Computed values

crystal; symmetry; theory; remark; energy of mixing from In4AlP3As2 and In4AlP3Sb2 in the R3m structure [meV/atom]
monoclinic AlAsIn4P3Sb; Pm, monoclinic; GGA-PBE; doubtful: it includes the strain energy of another functional's geometry; 3.755